First-principles data

## perovskite calcium ruthenium trioxide, (001) facet, film thickness 7.9 Å
PBEsol results
remark: doubtful: the result may have an error that comes from the set-up or the analysis
largest spin moment on one atom: 1.026 μB

## SbSeO in C2, sheet, 4 layers
rVV10 results
mean distance to the nearest neighbour: 2.164 Å
height between the outermost atoms: 14.73 Å
mean spacing of the layers: 4.279 Å

## tetragonal AuRu₂Sc₃ in P4/mmm, tetragonal, neutral vacancy on the Sc sublattice (V_Sc) (13-fold site), 24 atoms/cell
r2SCAN results
density of states within about 0.4 eV of the Fermi level: 0.475 states/eV per atom

## rhombohedral Al₇In₆ in R3̄m, rhombohedral, neutral vacancy on the Al sublattice (V_Al) (6-fold site), 26 atoms/cell
r2SCAN+SOC results
density of states within about 0.4 eV of the Fermi level: 0.391 states/eV per atom

## RuPt4Pd in P4/mmm, (110) surface, 3.9 Å film
optB88-vdW results
remark: doubtful: it includes the strain energy of another functional's geometry
surface energy: 2.20 J/m²

## hexagonal IrLaZn in P6̄2m, hexagonal
PBEsol results
volume: 20.2 Å³ per atom

## rhombohedral HfN₂Sc in R3̄m, rhombohedral, (112̄0) facet, film thickness 6.3 Å
HSE06 results
remark: doubtful
density of states within about 0.2 eV of the Fermi level: 0.502 states/eV per atom

## monoclinic Al₃Ga₂Zr in C2/c, monoclinic
r2SCAN+SOC results
density of states within about 0.4 eV of the Fermi level: 0.323 states/eV per atom

## Fe4Pt in I4/m, (110) surface, 4.6 Å film
HISS results
magnetic moment: 2.75 μB per atom

## CNb₂S MAX phase, (112̄0) facet, film thickness 4.9 Å
r2SCAN results
surface energy: 1.92 J/m²

## orthorhombic barium zincate in Pna2₁, orthorhombic, (010) facet, film thickness 11.0 Å
PBEsol results
electron affinity: 1.61 eV

## cubic Br₆Cs₂NaTi in Fm3̄m, cubic, (110) facet, film thickness 11.5 Å
r2SCAN results
remark: doubtful: the reference from which the result counts may be unsound
surface energy: 0.13 J/m²